Calculated properties

crystal; space group; system; method; calculated smallest direct gap [eV]
Ag1 Na1 Se1; Cmme; constrained to the NaAgS lattice; DD-RSH-CAM; 3.842
Ba3 Pb2 S8 Sr1; C2; constrained to the Ba₃SrSn₂S₈ lattice; HISS; 3.204